DFT results

| Compound | Symmetry | Case | expt. | Functional | Result |
|---|---|---|---|---|---|
| W2Ti2C3Si | P-3m1 | - | - | r2SCAN | energy of formation -0.49 eV/atom |
| B2 AlRu | - | - | - | PBEsol | density of states within about 0.4 eV of the Fermi level 0.733 states/eV per atom |
| (100)-oriented monoclinic Ga2O3 surface | - | 17.9 Å thick | bulk Ga2O3 (β, C2/m): smallest direct gap = 4.9 eV (ARPES) | HSE06@PBE | calculated smallest direct gap 3.964 eV |
| lead tin bromide PbSnBr4 | - | 2D sheet | - | HSEsol | ionization energy 7.18 eV |
| tantalum niobium silicide Ta2NbSi6 | C222 | (001) slab, 13.2 Å thick | - | r²SCAN+rVV10 | work function 4.26 eV |
| Pb5S4Se | R-3m | - | - | PBEsol | calculated smallest direct gap 0.198 eV |
| (10-10)-oriented hexagonal CdTe surface | - | 8.1 Å thick | CdTe (F-43m): ionisation energy = 5.72 eV | HSE06@PBE | ionization energy 5.77 eV |
| (11-20)-oriented SnPb2SeTe2 surface | P-3m1 | 8.9 Å thick | - | HSE06@PBE | electron affinity 3.65 eV |